{"compound": "(101) Ta4FePt surface", "space_group": "P4/mcc", "system": "7.9 Å thick", "method": "PBEsol", "work function [eV]": 4.45}
{"compound": "TiCu2", "space_group": "P63/mmc", "system": "(10-10) surface, 4.2 Å film", "method": "HSE06", "work function [eV]": 3.56}
{"compound": "OsOCl2", "space_group": "Immm", "system": "two-dimensional (2D) nanosheet, 1-layer-thick film", "method": "r2SCAN+D3(BJ)", "remark": "doubtful", "work function [eV]": 5.15}
{"compound": "(101) Ca5Au4Ge surface", "space_group": "P4/mmm", "system": "10.4 Å thick", "method": "SOGGA", "work function [eV]": 3.34}
{"compound": "(100) Zr2Ag3 surface", "space_group": "P4/nmm", "system": "5.2 Å thick", "method": "r2SCAN", "work function [eV]": 3.74}
{"compound": "Ti3MoCo2", "system": "(101)-oriented slab, thickness ≈ 9 Å, indexed as {310} in the underlying cubic cell", "method": "HSE06", "work function [eV]": 4.00}
{"compound": "Sc2Ni6Si", "system": "(0001)-oriented slab, thickness ≈ 11 Å, indices referred to the ordered cell, Fe substituted for the outermost Ni", "method": "HSE06", "remark": "doubtful", "work function [eV]": 4.47}
{"compound": "(100) NbIr surface", "space_group": "Pmma", "system": "6.8 Å thick", "method": "HSE06", "work function [eV]": 4.54}
{"compound": "WFe2Ni", "space_group": "I-4m2", "system": "(100) surface, 7.2 Å film", "method": "r2SCAN", "work function [eV]": 4.65}
{"compound": "(001) Au2Sn surface", "space_group": "I4/mmm", "system": "12.7 Å thick", "method": "r2SCAN+SOC", "work function [eV]": 4.58}
{"compound": "VSn2S6", "space_group": "R-3", "system": "two-dimensional (2D) nanosheet, 1-layer-thick film", "method": "LDA", "work function [eV]": 6.41}
{"compound": "(110) V4MoIr5 surface", "space_group": "P4/mmm", "system": "7.7 Å thick", "method": "r2SCAN+SOC", "work function [eV]": 4.87}
{"compound": "Nb8Fe", "space_group": "Fmmm", "system": "(010) surface, 19.4 Å film", "method": "r2SCAN", "work function [eV]": 3.91}
{"compound": "(10-11) Co2Cu2Al surface", "space_group": "R-3m", "system": "8.8 Å thick", "method": "PBEsol", "work function [eV]": 4.39}
{"compound": "Hf3Pd2NiGaAl2", "system": "(010)-oriented slab, ~12 Å slab cut parallel to the {10-10} planes of the hexagonal parent structure", "method": "optB88-vdW", "work function [eV]": 4.31}
{"compound": "CoCu2Al4", "space_group": "C2/m", "system": "(001) surface, 8.0 Å film", "method": "r2SCAN", "work function [eV]": 4.03}
{"compound": "pyrite-type GeN2", "space_group": "Pa-3", "system": "(110) surface, 9.9 Å film", "method": "TPSS", "work function [eV]": 4.95}
{"compound": "(110) MoCu surface", "space_group": "P4/mmm", "system": "3.6 Å thick", "method": "r2SCAN", "work function [eV]": 4.33}
{"compound": "(110) InSn3Se4 surface", "space_group": "P4/mmm", "system": "8.9 Å thick", "method": "HSE03", "work function [eV]": 4.22}
{"compound": "RhCo5Ni2", "space_group": "Pmmn", "system": "(100) surface, 10.1 Å film", "method": "PBEsol", "work function [eV]": 5.14}
{"compound": "(110) Ti3FeN surface", "space_group": "Cmcm", "system": "11.4 Å thick", "method": "PBEsol", "work function [eV]": 3.16}
{"compound": "(100) CoPt2Ni surface", "space_group": "I4/mmm", "system": "9.4 Å thick", "method": "r2SCAN", "work function [eV]": 5.08}
{"compound": "(100) BaAg2Ge2 surface", "space_group": "I4/mmm", "system": "9.1 Å thick", "method": "optPBE-vdW", "work function [eV]": 3.83}
{"compound": "(0001) La2Pd6B surface", "space_group": "P-3m1", "system": "21.2 Å thick", "method": "HSE06", "work function [eV]": 3.84}